{"compound": "K2ThSnSe3S", "space_group": "Pm", "method": "GGA-PBEsol", "computed band gap [eV]": 1.23}
{"compound": "GeSi8C", "space_group": "R3m", "system": "at 4 GPa", "method": "rVV10", "density of states within about 0.2 eV of the Fermi level [states/eV per atom]": 0.062}